Computed values

According to r2SCAN on r2SCAN+rVV10 geometries, a surface Rh atom (bonded to H and 9 Rh, and to Si of the adsorbate; 0.1 Å above the adsorbate-free surface's top heavy atom; one of 2 alike) beside reacted SiH3 (split into SiH (on Rh) and 2 × H (on Rh)) on bare Rh(111) (coverage 1.01 per nm²) (remark: other products may be lower) has a ground-state Bader charge of Rh of -0.32 e and a Bader charge of Rh with the core hole (hole charge included) of -0.36 e. According to HSE06 on r2SCAN+rVV10 geometries, a 5-layer stack of MoS2 in AbA BaB AcA CaC AcA stacking (stacking listed bottom to top, anions in uppercase) (remark: not checked against measurements) has a theoretical bandgap energy of 1.51 eV. According to RPBE on r2SCAN geometries, substitutional Rh on the Pd site in amorphous Pd<sub>80</sub>Si<sub>20</sub> (averaged over sites) (remark: the same calculation in r2SCAN missed its lab check; a learned potential made the glass; other atoms move most in some hops; some hops don't start from their lowest state; some hops differ from the host atom's; only 2 sites gave a value; sites were chosen for an easy hop of the host's atom) has an activation energy of the vacancy hop relative to that of Pd itself (difference in barriers minus vacancy binding) of 0.05 eV. According to HISS, the Ga<sub>i</sub> defect in alpha-GaN (net magnetization 1 μB (q = +2), 0 μB (q = +1)) (remark: such values missed their lab check) has a Franck–Condon relaxation energy in charge state +2 after a vertical transition from charge state +1 of 1.05 eV and a Franck–Condon relaxation energy in charge state +1 after a vertical transition from charge state +2 of 1.18 eV. At the ωB97M-V//r2SCAN+rVV10 level, the reaction Ga* + 3 F* + 2 Hhfac(g) → Ga vacancy + GaF(hfac)2(g) + 2 HF(g) at a top Ga atom (originally bonded to 5 F) on a-GaF<sub>3</sub> (1.39 nm² slab cell) (remark: r2SCAN+rVV10 missed its lab check on which materials etch; one site of one small amorphous model) shows an overall ΔE per removed atom of 1.91 eV. At the binary-encounter-Bethe (BEB) theory on Hartree-Fock orbitals with an ωB97M-V threshold level, gaseous c-C4H2F4 (name: 3,3,4,4-tetrafluorocyclobutene) (remark: not checked against measurements) shows a total ionization cross section at an incident electron energy of 12 eV of 0.0173 Å², a total ionization cross section at an incident electron energy of 15 eV of 0.340 Å², a total ionization cross section at an incident electron energy of 20 eV of 1.36 Å², a total ionization cross section at an incident electron energy of 30 eV of 4.35 Å², a total ionization cross section at an incident electron energy of 50 eV of 7.89 Å² and a total ionization cross section at an incident electron energy of 70 eV of 9.37 Å². According to rev-vdW-DF2, the reaction Mo(PhEt)2* → Mo(PhEt)* + PhEt* on Mo(321) (PhEt: ethylbenzene) (remark: this method missed its lab check; the barrier may be too low, as DFT didn't follow the whole path) has an activation barrier relative to the adsorbed reactant of 0.33 eV and a transition-state energy relative to the gas-phase reactant of -5.42 eV. At the r2SCAN+rVV10 level, monoclinic P21/c Hf<sub>0.25</sub>Zr<sub>0.75</sub>O<sub>2</sub> with 3.12% cation-site Sr doping and 1.56% of O sites vacant for charge compensation (cell and ions relaxed to zero stress, single Zr<sub>24</sub>Hf<sub>7</sub>SrO<sub>63</sub> SQS cell) shows an average AIM (Bader) charge of Sr of 1.59 e, an average AIM (Bader) charge of Zr of 2.68 e, an average AIM (Bader) charge of Hf of 2.72 e and an average AIM (Bader) charge of O of -1.35 e. At the PBEsol (partly with r2SCAN force constants) + T-matrix and Boltzmann transport level, the Y<sub>Ga</sub> defect in β-Ga<sub>2</sub>O<sub>3</sub> (1 × 10²⁰ charge-neutral defects per cm³ on octahedral gallium sites) (remark: the same calculation in r2SCAN missed its lab check; the longest shear waves are probably too slow) shows a mean phonon-defect scattering rate τ⁻¹ at a frequency of 1 THz of 0.45 ns⁻¹. At the r2SCAN on r2SCAN+rVV10 geometries level, an F atom (bonded to Ti of the surface; one of 4 alike) of reacted SF6 (split into F2S (with no bond to the surface) and 4 × F (on Ti)) on bare TiN(100) (coverage 0.86 per nm²) (remark: other products may be lower) shows a ground-state Bader charge of F of -0.65 e, a Bader charge of F with the core hole (hole charge included) of 0.01 e and an increase in the adsorbate's Bader electron population with the core hole (an overestimate of the charge transfer) of 0.44. At the DFT (r2SCAN) level, Ni on Hf's site in monoclinic HfO2 [P21/c] (net spin 2 μB at charge 0 and 1 μB at charge -1) (remark: the spin is unsure; from an extrapolated curve; such values missed their lab check) shows a Franck–Condon relaxation energy in charge state 0 after a vertical transition from charge state -1 of 0.75 eV and a S<sub>HR</sub> in charge state 0, from the geometry of charge state -1 of 23. According to RPBE//r2SCAN+rVV10, the reaction PH2* → PH* + H* (decomposition of an adsorbed fragment; the group's H moves to a surface Ge atom that is bonded to its site, and its P atom bonds to a surface Ge atom that is bonded to its site) at neighbouring atoms of two dimers in one row (Ge-PH2 and Ge-H) on otherwise clean Ge(001)-2×1 (2.56 nm² cell) (remark: not checked against measurements) has a Δ<sub>r</sub>E of 0.10 eV. At the DFT (r2SCAN) level, Si on C's site near the interface of SiO2 on 4H-SiC(11-20) (2.0 Å into the 4H-SiC from interface 2, at a site bonded to 4 Si, Fermi level at the VBM of 4H-SiC, against Si and graphite) (remark: one site in one model; not checked against measurements) shows a formation energy for a defect charge of +1 of 2.39 eV, a formation energy for a defect charge of 0 of 2.61 eV and a formation energy for a defect charge of -1 of 5.38 eV. According to rev-vdW-DF2//r2SCAN+rVV10, the reaction Ru(tmm)(CO)3 → Ru(tmm)(CO)2* + CO* (and then CO leaves to the gas; Ru(tmm)(CO)3 = tricarbonyl(trimethylenemethane)ruthenium) on amorphous-like RuO<sub>2</sub> layer on Ru(0001) with 3.8 surface OH per nm² (modelling Ru's native oxide) (in-plane cell area 1.57 nm²) (remark: r2SCAN+rVV10 missed its lab check on barriers; includes a change of the surface's moments; its electronic state is in doubt; one patch of a glass that a learned potential made; the adsorbed molecule has a nearly broken bond) has an activation barrier from the adsorbed state of 1.11 eV. According to HSE06 on r2SCAN+rVV10 geometries, (Zn, Mo)-codoped w-AlN with Zn on 6.25% and Mo on 2.08% of cation sites (zero stress, one Al<sub>44</sub>Zn<sub>3</sub>MoN<sub>48</sub> SQS supercell, best unconstrained minimum-energy path found for switching 48 f.u.) has a theoretical bandgap energy (at the transition state) of 2.19 eV. At the PBEsol + Boltzmann transport with a constant mean free path level, TaB [Cmcm] (r2SCAN structure, axes c < a < b) (remark: the same calculation in r2SCAN missed its lab check) shows a Hall carrier concentration n<sub>H</sub> at 295 K (from the magnitude of the mean R<sub>H</sub>) of 1.04 ×10²² cm⁻³ and a Hall-effect mobility at 295 K per nm of carrier mean free path of 4.20 cm²/Vs. According to PBEsol + Boltzmann transport with a constant mean free path, Hf2Pd [I4/mmm] (r2SCAN structure) (remark: not checked against measurements) has a transverse ordinary magnetoresistance Δρ/ρ<sub>0</sub> (three-axis mean, B × mean free path = 100 T·nm) of 0.60 %, a transverse ordinary magnetoresistance Δρ/ρ<sub>0</sub> (three-axis mean, B × mean free path = 1000 T·nm) of 22 %, an orbital magnetoresistance with field parallel to current (average of three axes, B times mean free path = 100 T nm) of 0.33 % and an orbital magnetoresistance with field parallel to current (average of three axes, B times mean free path = 1000 T nm) of 13 %. According to RPBE on rev-vdW-DF2 geometries, one molybdenum atom on an unsupported, defect-free monolayer of 1H-TaS<sub>2</sub> (remark: not checked against measurements) has an activation energy for penetration of the sheet from its lowest-energy site of 2.30 eV. At the PBE0-D3(BJ)/SMD//B3LYP-D4 level, the aqueous reaction Si(OH)<sub>2</sub>NH(SiH<sub>2</sub>NH)<sub>3</sub> (ring cluster model of silicon nitride) + H<sub>3</sub>O⁺ with acid hydrolysis of the Si–N bond at Si(OH)<sub>2</sub>-NH (with 3 extra explicit water molecules and 1 M etchant, via an associative route other than the lowest route identified) (remark: this method missed its lab check; ωB97M-V's Si-N barriers are far below those from measured etch rates) shows a largest free energy barrier at 25 °C measured from the reactants or any preceding minimum of 57.7 kJ/mol. According to r2SCAN with semicore states, a Ga atom (bonded to 4 O at 1.83 to 1.88 Å) (the higher in coupling of 2 such) in a-In–Ga–Zn–O with cation ratio In:Ga:Zn = 1:2:1 (melt-quench model no. 4, without defects) (remark: such values missed their lab check; a learned potential made the glass) has a ⁷¹Ga quadrupole coupling C_Q (eQV_zz/h) of 15.8 MHz. According to hybrid DFT (HSE06), the Va<sub>In</sub> defect in InGaZnO<sub>4</sub> [P2/m, monoclinic] (no cation disorder, lowest-energy defect geometry at each charge) (remark: the supercell may bias an open shell's anisotropy; a charge isn't stable at this strain; not checked against measurements) has an ε(-2/-3) − E<sub>VBM</sub> at -2% biaxial (001) strain of 1.542 eV. According to transition-state theory on rev-vdW-DF2//r2SCAN+rVV10, the reaction O-H* + (O)2AlMe* → (O)3Al* + CH4 (later ligand exchange; following O-H* + AlMe3 → O-AlMe2* + CH4 and then O-H* + O-AlMe2* → (O)2AlMe* + CH4; the grafted Al is bonded to one Al, two O and one OH of the surface) on hydroxylated α-Al<sub>2</sub>O<sub>3</sub>(0001) surface (15.3 bridging OH nm⁻²) (in-plane supercell area 1.37 nm²) (remark: r2SCAN+rVV10 missed its lab check on barriers) has a common logarithm of the reaction rate constant over the barrier (s⁻¹) at T = 100 °C of -13.4, a common logarithm of the reaction rate constant over the barrier (s⁻¹) at T = 200 °C of -8.0, a common logarithm of the reaction rate constant over the barrier (s⁻¹) at T = 300 °C of -4.6 and a common logarithm of the reaction rate constant over the barrier (s⁻¹) at T = 400 °C of -2.1. According to vdW-DF2, MeSO3H adsorbed on bare W(110) (coverage 0.88 per nm², reacted: split into CH3SO2 (on W) and OH (on W), 1 S-O bond opened) (remark: the same calculation in r2SCAN+rVV10 missed its lab check; other products may be lower) has a reactive adsorption energy E<sub>ads</sub> vs. gas-phase adsorbate (more negative = stronger binding) of -3.82 eV. At the HSE06 on r2SCAN geometries level, the 30° basal-plane Shockley partial in SiC [P6<sub>3</sub>mc, hexagonal] (4H polytype, Burgers vector 1/3⟨1-100⟩, line along ⟨11-20⟩, glide plane (0001), core structure: shuffle set, without the glide set's core column, dipole array with cores 17 Å apart) (remark: not checked against measurements; the cell has little or no gap, so it may not be converged) shows a total energy per unit length of dislocation line, E<sub>core</sub> + E<sub>el</sub> + E<sub>SF</sub>, C/Si core average of 1.953 eV/Å. According to DD-RSH-CAM, B on Se's site in γ-InSe [R3m] (on the 3a site with 3 In neighbours at a mean 2.65 Å) has a spectral width of the emission at room temperature (e⁻ capture, initial q = 0) of 0.32 eV. At the rev-vdW-DF2 level, the MgO(100)-supported Rh_2 cluster (bare support) (unreacted adsorbed state) (remark: the same calculation in r2SCAN+rVV10 missed its lab check) shows an energy of the heaped or upright form less the flat-lying form of 0.35 eV. According to rev-vdW-DF2, CH<sub>3</sub>I(ads) → CH<sub>3</sub>(ads) + I(ads) on Si-terminated TaSi<sub>2</sub>(10-12) (remark: not checked against measurements; the surface itself rearranges) has a reaction energy E<sub>rxn</sub>, non-interacting separate adsorbates of -1.69 eV. At the optB88-vdW//rev-vdW-DF2 level, bond scission in adsorbed CH<sub>3</sub>OH yielding CH<sub>3</sub>O* + H* on the Ni/Si termination of NiSi(010) (Miller indices for b < a < c) (remark: not checked against measurements) shows a reaction energy E<sub>rxn</sub>, non-interacting separate adsorbates of -1.02 eV. At the rev-vdW-DF2 level, N adatom on a bare Al(111) slab (θ = 0.91 nm⁻²) shows a shortest N(adsorbate)-Al(surface) bond length of 1.84 angstrom. According to r2SCAN ΔSCF, an In atom (with a share of the trapped electrons; neighbours O at 2.18, 2.19, 2.20 and 2.23 Å; nearest metal In at 2.86 Å; 1.82 Å from the defect) at an O vacancy (charge 0; the missing O was bonded to 3 In; nearest metals In at 1.8 Å, In at 1.8 Å, In at 2.5 Å, In at 3.4 Å and In at 3.7 Å) in a-In<sub>2</sub>O<sub>3</sub> (remark: not checked against measurements; a learned potential made the glass) has an In 3d BE shift vs. mean In BE of the defect-free film of 0.21 eV. At the HSE06 (partly with r2SCAN force constants) + T-matrix and Boltzmann transport level, the Fe<sub>Zn</sub> defect in wurtzite ZnO [P6<sub>3</sub>mc, hexagonal] (defect charge +1, spin moment 5 μ<sub>B</sub>, concentration 1·10²⁰ cm⁻³, neglecting scattering by free electrons and holes) (remark: the same calculation in r2SCAN missed its lab check on dopants that give free carriers; leaves out scattering by the defect's spin or reorientation; the longest shear waves are probably too slow) shows an average inverse relaxation time for phonon-defect scattering at 0.5 THz (mass term only) of 0.00023 ns⁻¹ and an average inverse relaxation time for phonon-defect scattering at 1 THz (mass term only) of 0.0035 ns⁻¹. At the r2SCAN+rVV10 level, a free-standing (110) slab of tetragonal (P42/nmc) ZrO<sub>2</sub> with 6 cation layers (ε<sub>∥</sub> = -1.5% (biaxial), both faces clean, (hkl) in the 3.6 × 3.6 × 5.2 Å setting) (remark: not checked against measurements) shows a bulk energy difference ΔE (equally strained parent crystal minus unstrained monoclinic P21/c) of 82.3 meV per cation.